At the r2SCAN+rVV10 level, Sn-substituted 2H-WS2 (P63/mmc, 4.17% of W replaced, N_Sn = 7.7×10²⁰ cm⁻³) (bulk layered crystal, periodic array of neutral dopants, at the undoped r2SCAN+rVV10 lattice) (remark: not checked against measurements) shows an average relative change in lattice parameter for an unconstrained cell of 0.314 %, a lattice strain parallel to c on releasing the cell constraint of -0.401 %, a fractional change in lattice spacing normal to c if the supercell were relaxed of 0.671 %, a dopant-induced linear strain normalized to dopant density of 4.10 Å3 and a calculated energy gap change attributable purely to doping-induced lattice strain of -0.029 eV.

According to r2SCAN meta-GGA, AlSb (F-43m) with Ge on 3.12% of the Al sites (5.4×10²⁰ cm⁻³) (periodic array of neutral dopants, at the undoped r2SCAN+rVV10 lattice) (remark: not checked against measurements) has an average relative change in lattice parameter for an unconstrained cell of 0.072 %, a dopant-induced linear strain normalized to dopant density of 1.35 Å3 and a calculated energy gap change attributable purely to doping-induced lattice strain of 0.003 eV.

At the r2SCAN meta-GGA level, GaAlAs2 in the P-4m2 structure with 6.25% substitution of Al by Mg (6.8×10²⁰ cm⁻³) (ordered alloy, periodic array of neutral dopants, at the undoped r2SCAN lattice) (remark: not checked against measurements) shows an average relative change in lattice parameter for an unconstrained cell of 0.158 %, a lattice strain parallel to c on releasing the cell constraint of 0.217 %, a fractional change in lattice spacing normal to c if the supercell were relaxed of 0.129 %, a dopant-induced linear strain normalized to dopant density of 2.31 Å3 and a calculated energy gap change attributable purely to doping-induced lattice strain of -0.017 eV.

At the r2SCAN meta-GGA level, α-Ga2O3 (R-3c) doped with In on 6.25% of the Ga sites (2.6×10²¹ cm⁻³) (periodic array of neutral dopants, at the undoped r2SCAN lattice) (remark: not checked against measurements) shows an average relative change in lattice parameter for an unconstrained cell of 0.635 %, a lattice strain parallel to c on releasing the cell constraint of 0.518 %, a fractional change in lattice spacing normal to c if the supercell were relaxed of 0.694 %, a dopant-induced linear strain normalized to dopant density of 2.45 Å3 and a calculated energy gap change attributable purely to doping-induced lattice strain of -0.216 eV.

According to r2SCAN meta-GGA, F-43m GaP with [C_P] = 1.5×10²¹ cm⁻³ (6.25% of P sites) (periodic array of neutral dopants, at the undoped r2SCAN lattice) (remark: not checked against measurements) has an average relative change in lattice parameter for an unconstrained cell of -0.984 %, a dopant-induced linear strain normalized to dopant density of -6.38 Å3 and a calculated energy gap change attributable purely to doping-induced lattice strain of -0.050 eV.

At the r2SCAN meta-GGA level, InP (F-43m) with Y on 6.25% of the In sites (1.2×10²¹ cm⁻³) (periodic array of neutral dopants, at the undoped r2SCAN+rVV10 lattice) (remark: not checked against measurements) shows an average relative change in lattice parameter for an unconstrained cell of 0.448 %, a dopant-induced linear strain normalized to dopant density of 3.65 Å3 and a calculated energy gap change attributable purely to doping-induced lattice strain of -0.078 eV.

According to r2SCAN meta-GGA, InP (space group F-43m) doped with 6.1×10²⁰ cm⁻³ Hg occupying 3.12% of the In sublattice (periodic array of neutral dopants, at the undoped r2SCAN+rVV10 lattice) (remark: not checked against measurements) has an average relative change in lattice parameter for an unconstrained cell of -0.028 %, a dopant-induced linear strain normalized to dopant density of -0.46 Å3 and a calculated energy gap change attributable purely to doping-induced lattice strain of 0.005 eV.

According to r2SCAN meta-GGA, GaAlAs2 in the P-4m2 structure with 3.12% substitution of Al by C (3.4×10²⁰ cm⁻³) (ordered alloy, periodic array of neutral dopants, at the undoped r2SCAN lattice) (remark: not checked against measurements) has an average relative change in lattice parameter for an unconstrained cell of -0.218 %, a lattice strain parallel to c on releasing the cell constraint of -0.209 %, a fractional change in lattice spacing normal to c if the supercell were relaxed of -0.223 %, a dopant-induced linear strain normalized to dopant density of -6.39 Å3 and a calculated energy gap change attributable purely to doping-induced lattice strain of 0.021 eV.

According to r2SCAN meta-GGA, CdTe (F-43m) with Cl on 6.25% of the Te sites (9.0×10²⁰ cm⁻³) (periodic array of neutral dopants, at the undoped r2SCAN+rVV10 lattice) (remark: not checked against measurements; rough, as the carriers share unlike valleys) has an average relative change in lattice parameter for an unconstrained cell of 0.014 %, a dopant-induced linear strain normalized to dopant density of 0.15 Å3 and a calculated energy gap change attributable purely to doping-induced lattice strain of -0.001 eV.

At the r2SCAN+rVV10 level, Si-substituted 2H-MoTe2 (P63/mmc, 2.08% of Te replaced, N_Si = 5.4×10²⁰ cm⁻³) (bulk layered crystal, periodic array of neutral dopants, at the undoped r2SCAN+rVV10 lattice) (remark: not checked against measurements) shows an average relative change in lattice parameter for an unconstrained cell of 0.000 %, a lattice strain parallel to c on releasing the cell constraint of -0.100 %, a fractional change in lattice spacing normal to c if the supercell were relaxed of 0.050 %, a dopant-induced linear strain normalized to dopant density of 0.00 Å3 and a calculated energy gap change attributable purely to doping-induced lattice strain of -0.007 eV.

At the r2SCAN meta-GGA level, rutile GeO2 (P42/mnm) doped with Sn on 2.08% of the Ge sites (7.5×10²⁰ cm⁻³) (periodic array of neutral dopants, at the undoped r2SCAN lattice) (remark: not checked against measurements) shows an average relative change in lattice parameter for an unconstrained cell of 0.206 %, a lattice strain parallel to c on releasing the cell constraint of 0.251 %, a fractional change in lattice spacing normal to c if the supercell were relaxed of 0.184 %, a dopant-induced linear strain normalized to dopant density of 2.76 Å3 and a calculated energy gap change attributable purely to doping-induced lattice strain of -0.088 eV.

According to r2SCAN meta-GGA, anatase TiO2 (I41/amd) with Ge on 1.56% of the Ti sites (4.6×10²⁰ cm⁻³) (periodic array of neutral dopants, at the undoped r2SCAN lattice) (remark: not checked against measurements) has an average relative change in lattice parameter for an unconstrained cell of -0.039 %, a lattice strain parallel to c on releasing the cell constraint of -0.003 %, a fractional change in lattice spacing normal to c if the supercell were relaxed of -0.057 %, a dopant-induced linear strain normalized to dopant density of -0.85 Å3 and a calculated energy gap change attributable purely to doping-induced lattice strain of 0.004 eV.

At the r2SCAN meta-GGA level, silicon-doped Zn2SnO4 (P4122) (Si on 6.25% of Sn sites, 7.7 × 10²⁰ Si atoms per cm³) (periodic array of neutral dopants, at the undoped r2SCAN lattice) (remark: not checked against measurements) shows an average relative change in lattice parameter for an unconstrained cell of -0.350 %, a lattice strain parallel to c on releasing the cell constraint of -0.377 %, a fractional change in lattice spacing normal to c if the supercell were relaxed of -0.336 %, a dopant-induced linear strain normalized to dopant density of -4.53 Å3 and a calculated energy gap change attributable purely to doping-induced lattice strain of 0.044 eV.

At the r2SCAN meta-GGA level, InAlP2 (P-4m2) with C on 3.12% of the P sites (6.8×10²⁰ cm⁻³) (ordered alloy, periodic array of neutral dopants, at the undoped r2SCAN lattice) (remark: not checked against measurements) shows an average relative change in lattice parameter for an unconstrained cell of -0.487 %, a lattice strain parallel to c on releasing the cell constraint of -0.273 %, a fractional change in lattice spacing normal to c if the supercell were relaxed of -0.593 %, a dopant-induced linear strain normalized to dopant density of -7.15 Å3 and a calculated energy gap change attributable purely to doping-induced lattice strain of -0.036 eV.

According to r2SCAN meta-GGA, cubic BN (F-43m) with C on 1.56% of the B sites (1.3×10²¹ cm⁻³) (periodic array of neutral dopants, at the undoped r2SCAN lattice, site symmetry 3m) (remark: not checked against measurements) has an average relative change in lattice parameter for an unconstrained cell of 0.054 %, a dopant-induced linear strain normalized to dopant density of 0.41 Å3 and a calculated energy gap change attributable purely to doping-induced lattice strain of -0.002 eV.

According to r2SCAN meta-GGA, GaAlAs2 (P-4m2) with Si on 3.12% of the As sites (6.8×10²⁰ cm⁻³) (ordered alloy, periodic array of neutral dopants, at the undoped r2SCAN lattice) (remark: not checked against measurements) has an average relative change in lattice parameter for an unconstrained cell of 0.010 %, a lattice strain parallel to c on releasing the cell constraint of 0.060 %, a fractional change in lattice spacing normal to c if the supercell were relaxed of -0.015 %, a dopant-induced linear strain normalized to dopant density of 0.15 Å3 and a calculated energy gap change attributable purely to doping-induced lattice strain of -0.002 eV.

At the r2SCAN meta-GGA level, W-doped cubic SrTiO3 (Pm-3m) with 6.25% of the Ti sites substituted (1.0×10²¹ cm⁻³) (periodic array of neutral dopants, at the undoped r2SCAN lattice) (remark: not checked against measurements) shows an average relative change in lattice parameter for an unconstrained cell of 0.179 %, a dopant-induced linear strain normalized to dopant density of 1.71 Å3 and a calculated energy gap change attributable purely to doping-induced lattice strain of -0.012 eV.